| formula | symmetry | theory | remark | result |
|---|---|---|---|---|
| YNiRu2C | P4/mmm | r²SCAN | - | Y 4d projected DOS at the Fermi level (states/eV per Y atom) 0.049; Ni 3d projected DOS at the Fermi level (states/eV per Ni atom) 0.37; Ru 4d projected DOS at the Fermi level (states/eV per Ru atom) 0.48; C 2p projected DOS at the Fermi level (states/eV per C atom) 0.087 |
| NdHoH2Cl4 | P-6m2 | HSE06 | 4f levels left out | theoretical band gap 5.10 eV |
| Ag5InF8 | C2/m | r²SCAN | - | heat of formation -1.60 eV per atom |
| La2Cu4ZnGa3 | P-4m2 | r²SCAN | - | electron occupation of the 5d subshell per lanthanum atom 2.3; occupied La 5d band center relative to the Fermi level -2.28 eV; electron occupation of the 4f subshell per lanthanum atom 0.2; occupied La 4f band center relative to the Fermi level -1.72 eV; electron occupation of the 3d subshell per copper atom 9.7; occupied Cu 3d band center relative to the Fermi level -3.19 eV |
| RhZn2In | I-4m2 | r²SCAN | - | ε1 at 633 nm 6.3; ε″(633 nm) 17 |
| Hg3BeS4 | I-42m | r²SCAN | - | C11 86.5 GPa; C12 57.5 GPa; C13 57.5 GPa; C33 83.8 GPa; C44 28.9 GPa; C66 33.5 GPa |
| C16H10HgN4O2 | P-1 | r²SCAN+rVV10 shifted to the HSE06 gap | - | refractive index in the long-wavelength limit 2.00; ε∞ 3.99; index of refraction at 589 nm 2.14; Δn(λ → ∞) 0.738; birefringence Δn at 589 nm 0.939; optical absorption edge at 1 μm⁻¹ (direct transitions only) 2.70 eV |
| RbVOF3 | Pbam | r²SCAN+U | - | electron occupation of the 2p subshell per fluorine atom 5.7; occupied F 2p band center relative to the valence band maximum -4.46 eV |
| Zr6Fe2Ga | Immm | r²SCAN | - | resistivity × MFP, worst axis 28.0 ×10⁻¹⁶ Ω m²; spin polarisation of the current 23 % |
| Ba2CaPd2 | Immm | r²SCAN | - | average Ba Bader charge 1.01 e; average Ca Bader charge 1.18 e; average Pd Bader charge -1.60 e |
| YCo2As2 | I4/mmm | r²SCAN | - | plasma energy 4.22 eV; Fermi velocity vF (rms) 5.77 ×10⁵ m/s; ρ0 × λ 16.4 ×10⁻¹⁶ Ω m²; ωp,min 3.75 eV; largest intraband plasma frequency 5.02 eV; product of resistivity and electron mean free path along the most favourable axis 11.7 ×10⁻¹⁶ Ω m² |
| Sr2PdCuP2 | P-6m2 | r²SCAN | - | plasma energy 3.63 eV; Fermi velocity vF (rms) 7.38 ×10⁵ m/s; ρ0 × λ 28.7 ×10⁻¹⁶ Ω m²; ωp,min 0.10 eV; largest intraband plasma frequency 4.45 eV; product of resistivity and electron mean free path along the most favourable axis 19.2 ×10⁻¹⁶ Ω m² |